DFT results

According to harmonic transition-state theory on rev-vdW-DF2, the reaction Ru(acac)2(CO)2* + O* → Ru(acac)2(CO)* + CO2* on Ru(0001) precovered with 7.5 O per nm² (1.59 nm² cell, acac: acetylacetonate) (remark: this method missed its lab check on clean surfaces' barriers; only an estimate, as no saddle converged; may be too fast, as any rise to the separated fragments isn't counted) has a log10 of the forward rate constant in s⁻¹ at 200 °C, per site at unit coverages of -6.2, a log10 of the forward rate constant in s⁻¹ at 300 °C, per site at unit coverages of -2.9 and a log10 of the forward rate constant in s⁻¹ at 400 °C, per site at unit coverages of -0.5.
According to DD-r2SCAN + one-dimensional multiphonon theory with HSE06 coupling, Ga on Al's site next to a vacancy of N in wurtzite AlN (P63mc) (net spin 0 μB at charge -1 and 1 μB at charge -2, in a metastable form at charge -1) (remark: a lower electronic state was found; other routes probably dominate; such values missed their lab check badly, and real capture can be far faster) has a σn(T = 300 K) for direct multiphonon capture of an electron at a defect of charge -1 of 3.4e-19 cm².
At the r2SCAN on HSE06 geometries level, Si-site Ag (Ag_Si) in beta-silicon nitride (No. 176) (charge -1, spin 1, about Cs symmetry, nucleus: N with 2 Si at 1.64 to 1.66 Å and 1 Ag at 2.02 Å, 2.02 Å from the atom with the most spin, mean of 2 alike) (remark: in a test radical the isotropic part was over 25% off the all-electron value) shows a ¹⁴N isotropic hyperfine coupling constant of 7.56 MHz and a dipolar hyperfine coupling T of ¹⁴N (A∥ = A_iso + 2T) of 2.60 MHz.
According to r2SCAN+rVV10//rev-vdW-DF2, the reaction WBr* → W* + Br* on Si-terminated tetragonal WSi2(112) precovered with 14.5 Si per nm² (1.24 nm² cell) (remark: this method puts whole depositions too far uphill; the surface itself rearranges; the layer rearranges into a lower form than its reference; an adsorbed state may be short-lived; the search may have missed a lower arrangement of the layer) has a ΔrE for separately adsorbed species of -0.18 eV.
According to optB88-vdW//rev-vdW-DF2, the reaction MoOCl4* → MoOCl3* + Cl* on Si-terminated Mo3Si(110) precovered with 8.9 Si per nm² (1.35 nm² cell) (remark: the same calculation in rev-vdW-DF2 missed its lab check on clean surfaces' barriers; an adsorbed state may be short-lived; it may split as it lands; no saddle, as the path falls straight to the products; the top lies below the separated reactants or products) has a barrier along the proposed path, relative to the adsorbed reactant of -0.01 eV.
At the rev-vdW-DF2 level, the reaction Al(CH3CH(CH2)CH3)2(Cp)* → Al(CH3CH(CH2)CH3)(Cp)* + CH3CH(CH2)CH3* on Al-terminated NiAl(100) (remark: this method missed its lab check) shows an Ea,app (from the gas-phase reactant) of -2.21 eV.
At the LC-ωPBE-D3(BJ)/SMD//B3LYP-D4 level, Si–Cl bond scission by OH⁻(aq) in the Si(SiH3)3–Cl cluster representing a halogen-etched Si surface (4 added explicit waters, c(etchant) = 1 mol/L, along the associative path) (remark: this method missed its lab check; in ωB97M-V/SMD it lies below a neighboring minimum, so is no barrier from that side) shows a Gibbs energy change from the separated reactants to transition state 2 (Si–Cl bond scission accompanied by 2 hydrogen transfers) at 25 °C of 12.0 kJ/mol.
At the PBEsol ΔSCF on r2SCAN+rVV10 geometries level, a surface Pt atom (bonded to 9 Pt, and to Cl of the adsorbate; level with the adsorbate-free surface's top heavy atom; one of 6 alike) beside the adsorbed product of the step TiCl3* → TiCl2* + Cl* (earlier: TiCl4 dissociates at its bond to Cl) on bare (111)-oriented platinum surface (adsorbate coverage of 0.94 per nm²) (remark: its lab check passed, but had no case like this; the program warned about the relaxation's electronic state; the product may have lower forms) shows a Pt 4f7/2 BE (vs. EF, one-point calibration to experiment) of 70.94 eV and a XPS chemical shift of Pt 4f7/2 from the substrate component of -0.12 eV.
At the ωB97X-D3(BJ) level, the reactant complex of the gas-phase protolysis Cu(dmap)2 + H2O2 → Cu(dmap)(OOH) + Hdmap (doublet; Hdmap: 1-dimethylamino-2-propanol, dmap: 1-dimethylamino-2-propoxide) shows a S − S(separated reactants) at 298 K and 1 bar of -163.8 J/(mol K), a net Hirshfeld charge on the first reactant moiety of 0.09 e and a net spin population (α − β) on the first reactant moiety of 1.00.
At the r2SCAN on HSE06 geometries level, vanadium (V, which isn't a vacancy) on Ga's site in InGaZnO4 (P2/m) (Ga and Zn ordered in rows, charge 0, spin 1, about Cs symmetry, nucleus: O with 1 V at 1.89 Å, 2 Zn at 1.98 Å and 1 Ga at 2.15 Å, 1.89 Å from the atom with the most spin) shows a ¹⁷O quadrupole coupling constant of 2.25 MHz and a net spin within the atom's Voronoi cell of 0.012 electrons.
At the DD-PBE0 on HSE06 geometries level, Al on Si's site next to B on Si's site in Si2N2O (Cmc21) (charge 0, spin 1, about C1 symmetry, nucleus: Si with 1 O at 1.60 Å and 3 N at 1.70 to 1.81 Å, 4.29 Å from the atom with the most spin) (remark: the isotropic part lacks core polarization) shows a ²⁹Si isotropic hyperfine coupling constant of 14.5 MHz and an anisotropic ²⁹Si hyperfine constant b (A∥ = a + 2b) of 0.24 MHz.
At the optB88-vdW//rev-vdW-DF2 level, the reaction Co(tmeda)Cl2* → Co(CH3N(CH2)CH2CH2N(CH3)CH3)Cl2* + H* on Si-terminated CoSi2(111) precovered with 8.1 Cl per nm² (1.49 nm² cell, tmeda: tetramethylethylenediamine) (remark: the same calculation in rev-vdW-DF2 missed its lab check on clean surfaces' barriers; the barrier may be far too high, as the path may not begin at the reactant's lowest pose; the surface itself rearranges; the clean surface was searched harder than the layer; it binds differently on the clean surface) shows a ΔETS relative to the clean surface (gas-phase reference for both) of 2.28 eV.
At the rev-vdW-DF2 level, a lone Pb ad-atom directly on TaC(100), with no layer in between (remark: the same calculation in r2SCAN+rVV10 missed its lab check on metal adatoms) shows an adatom binding energy relative to the free atom (negative = bound) of -3.182 eV.
According to r2SCAN+rVV10, a surface Ta atom (bonded to H and 10 Ta, and to 2 B of the adsorbate; level with the adsorbate-free surface's top heavy atom; one of 2 alike) beside reacted B2H6 (split into 2 × BH2 (on Ta) and 2 × H (on Ta)) on bare (110)-oriented tantalum surface (adsorbate coverage of 0.81 per nm²) (remark: other products may be lower) has a Ta–H bond length of 1.95 angstrom, a lower end of the Ta–Ta bond-length range of 2.80 angstrom, an upper end of the Ta–Ta bond-length range of 3.36 angstrom, a distance from Ta to the nearest B atom of the adsorbate of 2.28 angstrom and a maximum bond length r_max(Ta–B_ads) of 2.46 angstrom.
According to r2SCAN, an H atom (of a hydroxyl; nearest O at 0.994 and 1.68 Å; its O has Ga at 1.97 Å (which has 4 O), In at 2.16 Å (5 O), Zn at 2.35 Å (5 O)) at interstitial H (charge +1; as a hydroxyl; nearest metals Ga at 2.3 Å, In at 2.5 Å, Ga at 2.8 Å, In at 2.9 Å and Zn at 3.0 Å) in amorphous In-Ga-Zn oxide (In:Ga:Zn = 5:1:3) (remark: such values missed their lab check, which had only other elements; a learned potential made the glass; includes a lasting rearrangement of the glass) has an electric quadrupole coupling constant C_Q of the ²H nucleus of 0.210 MHz and a quadrupole asymmetry parameter η of 0.11.
According to PBEsol at r2SCAN's lattice, the As–H complex (As_Ga–H_i) in zinc-blende gallium arsenide (charge +1, C3v symmetry, local vibrational mode: the highest of 2, mainly a stretch of As-H) has a harmonic vibrational frequency (64-site supercell, single k-point) of 1894 cm⁻¹.
At the r2SCAN+rVV10//rev-vdW-DF2 level, the reaction Ru(CO)4* → Ru(CO)3* + CO* on Ru/Si-terminated CsCl-type RuSi(110) precovered with 4.1 CO per nm² (in-plane cell area 0.97 nm²) (remark: the same calculation in rev-vdW-DF2 missed its lab check on clean surfaces' barriers; it may split as it lands; the barrier may be too high, as the path starts above the reactants' lowest state; the saddle has no imaginary mode on a rigid slab) shows an activation energy (Ea) relative to the adsorbed reactant state of 0.32 eV.
According to DD-r2SCAN, the vacancy–H complex (V_O–H_i) in monoclinic hafnia (No. 14) (O site with 3 Hf ligands, mean bond length 2.08 Å, net spin moment 0 μB when the charge is +1 and 1 μB when it is 0) (remark: one charge is never the lowest (negative U)) has a mass-weighted structural difference ΔQ = (Σ mi ΔR_i²)^½ between charge states +1 and 0 of 2.43 amu^½ Å and a peak atomic displacement for the +1/0 charge-state pair of 0.14 angstrom.
At the DD-PBE0 on HSE06 geometries level, the F–N complex (F_O–N_O) in ordered Hf0.5Zr0.5O2 (No. 7) (polar orthorhombic phase, Hf and Zr in alternate (001) planes, charge +1, spin 1/2, on the O site with 1 Hf and 2 Zr at a mean 2.11 Å and the O site with 2 Hf and 1 Zr at a mean 2.11 Å, about C1 symmetry, nucleus: Hf with 1 N at 2.11 Å and 6 O at 2.12 to 2.23 Å, 2.11 Å from the atom with the most spin) (remark: this charge is never the stable one; the isotropic part lacks core polarization) shows a ¹⁷⁷Hf isotropic hyperfine parameter a_iso of -24.4 MHz and a ¹⁷⁷Hf dipolar HFC A_dip (A∥ = A_iso + 2A_dip) of 0.65 MHz.
According to HSE06 on r2SCAN geometries, an O atom (bonded to 2 Ga and 1 Zn at 1.84 to 2.04 Å) in a-GaZnO (Ga:Zn = 2:1) (defect-free, melt-quenched sample 4) (remark: such values missed their lab check; a learned potential made the glass) has a ¹⁷O quadrupole coupling constant (C_Q) of 5.24 MHz.
At the r2SCAN level, a Ga atom (bonded to 5 O at 1.86 to 2.21 Å) in amorphous In-Ga oxide (In:Ga = 1:5) (defect-free, quenched sample 6) (remark: such values missed their lab check; a learned potential made the glass; the sign means little, as η is near 1) shows a ⁷¹Ga C_Q of -20.2 MHz and a quadrupole asymmetry parameter η of 0.98.
At the r2SCAN-D4//ωB97X-D3(BJ) level, the gas-phase abstraction Sc(acac)3 + OH → Sc(CH3C(O)CHC(CH2)O)(acac)2 + H2O (acac: acetylacetonate) (remark: the same calculation in ωB97M-V missed its lab check on activation energies) shows an enthalpy of activation at 298 K (doublet pathway, from separated reactants) of -44.3 kJ/mol.
According to r2SCAN+rVV10 on rev-vdW-DF2 geometries, an ordered monolayer of the phosphonic acid C4H11O3P (R-PO(OH)2 → RPO3H* + H*, R = butyl, H* on a surface anion) on uncovered β-Ga2O3 (010) surface (molecules packed at 1.46 per nm², 1 to a cell) (remark: not checked against measurements; the uncoated surface has a lower, rebuilt form; protons moved, so the layer isn't quite the equation's product) has a ΔE_rxn per molecule (vs uncoated surface + gas, negative if favourable) of -5.00 eV.
According to PBEsol, ordered Rh-for-Mo substitution (1 per 16 Mo sites) in Mo (molybdenum) (No. 229) (uncharged Mo15Rh ordered cell, symmetry Pm-3m) has an average lattice parameter a referred to the host unit cell of 3.125 angstrom.